First-principles data

Task: estimate the r²SCAN on HSE06 geometries result for copper incorporated on the silicon sublattice ($\mathrm{Cu_{Si}}$) in zinc-blende silicon carbide (3C stacking, S = 1 center with charge -1, roughly C_3v-symmetric).
Answer: combined contribution of all carbon atoms to the net spin magnetisation 1.32 electrons, combined contribution of all copper atoms to the net spin magnetisation 0.57 electrons and combined contribution of all silicon atoms to the net spin magnetisation 0.11 electrons

Task: estimate the PBEsol on HSE06 geometries result for a lithium–carbon defect pair ($\mathrm{Li_{i}}$–$\mathrm{C_{O}}$) in monoclinic gallium(III) oxide (net charge 0, electron spin 1/2, host O site with 4 bonds to Ga averaging 2.01 Å, symmetry close to C1) (remark: this charge is never the stable one).
Answer: combined contribution of all carbon atoms to the net spin magnetisation 0.62 electrons, combined contribution of all gallium atoms to the net spin magnetisation 0.11 electrons, combined contribution of all lithium atoms to the net spin magnetisation 0.00 electrons and combined contribution of all oxygen atoms to the net spin magnetisation 0.27 electrons

Task: estimate the DD-PBE0 on HSE06 geometries result for C on O's site next to N on O's site in monoclinic ZrO2 (P21/c) (charge +2, spin 1/2, on the O site with 3 Zr at a mean 2.09 Å and the O site with 3 Zr at a mean 2.09 Å, about C1 symmetry).
Answer: combined contribution of all carbon atoms to the net spin magnetisation 0.38 electrons, combined contribution of all nitrogen atoms to the net spin magnetisation 0.20 electrons, combined contribution of all oxygen atoms to the net spin magnetisation 0.15 electrons and combined contribution of all zirconium atoms to the net spin magnetisation 0.27 electrons

Q: What does r²SCAN on HSE06 geometries give for a hydrogen–carbon defect pair ($\mathrm{H_{i}}$–$\mathrm{C_{O}}$) in polar orthorhombic hafnia (Pca2$_1$) (net charge 0, electron spin 1/2, host O site with 3 bonds to Hf averaging 2.10 Å, symmetry close to C1) (remark: this charge is never the stable one; the electron may be partly the host's own)?
A: The combined contribution of all carbon atoms to the net spin magnetisation is 0.65 electrons, the combined contribution of all hydrogen atoms to the net spin magnetisation is 0.06 electrons, the combined contribution of all hafnium atoms to the net spin magnetisation is 0.11 electrons and the combined contribution of all oxygen atoms to the net spin magnetisation is 0.19 electrons.

Q: What does HSE06 give for C on Si's site next to interstitial Li in alpha-quartz SiO2 (P3221) (charge 0, spin 1/2, about C1 symmetry)?
A: The combined contribution of all carbon atoms to the net spin magnetisation is 0.67 electrons, the combined contribution of all lithium atoms to the net spin magnetisation is 0.01 electrons, the combined contribution of all oxygen atoms to the net spin magnetisation is 0.29 electrons and the combined contribution of all silicon atoms to the net spin magnetisation is 0.02 electrons.

Task: estimate the DD-PBE0 on HSE06 geometries result for Tc on C's site in C (Fd-3m) (charge +1, spin 1, about Td symmetry).
Answer: combined contribution of all carbon atoms to the net spin magnetisation 0.45 electrons and combined contribution of all technetium atoms to the net spin magnetisation 1.55 electrons